Calculated properties

| compound | space group | case | functional | remark | result |
|---|---|---|---|---|---|
| 1T-titanium diselenide | - | - | LDA (VWN) | - | density of states within about 0.2 eV of the Fermi energy 0.345 states/eV per atom; ⟨v_F⟩ 3.642 10⁵ m/s |
| (010) ordered W0.75Mo0.25Si2 surface | Immm | d_slab = 7.9 Å | r²SCAN | - | density of states within about 0.2 eV of the Fermi energy 0.504 states/eV per atom |
| (110) fcc palladium surface | - | d_slab = 12.3 Å | LDA | - | density of states within about 0.2 eV of the Fermi energy 2.270 states/eV per atom |
| (11-20) intermetallic AlIr surface | R-3m | d_slab = 8.4 Å | GGA-PBE | doubtful | density of states within about 0.2 eV of the Fermi energy 0.610 states/eV per atom |
| intermetallic TiPt3 | - | (111) thin film, approximately 9 Å thick | GGA-PBE | - | density of states within about 0.2 eV of the Fermi energy 0.498 states/eV per atom |
| rock-salt TiN | Fm-3m | (001) surface, 10.5 Å film | GGA-PBEsol | - | density of states within about 0.2 eV of the Fermi energy 0.413 states/eV per atom |
| ordered Hf0.5Ti0.5SSe | Pm | - | LDA (VWN) | doubtful | density of states within about 0.2 eV of the Fermi energy 0.157 states/eV per atom |
| tricopper silicide | - | (100) thin film, ca. 7 Å thick, outermost copper exchanged for zinc | GGA-PBEsol | - | density of states within about 0.2 eV of the Fermi energy 0.256 states/eV per atom |